Computed values

At the LDA level, PbSSeZn [P4/mmm] shows an average volume per atom of 21.9 Å^3/atom.
According to r2SCAN, Na2NbO6Ta [C2] has an average volume per atom of 13.4 Å^3/atom.
At the PET-OMAD-S (machine-learned potential) level, Si4TiZr3 [Pm] (uniaxial strain ∥ [010]: -2%) shows an average volume per atom of 16.5 Å^3/atom.
According to PBEsol, Co3CuIn2 [P-6m2] (at 12 GPa) has an average volume per atom of 12.8 Å^3/atom.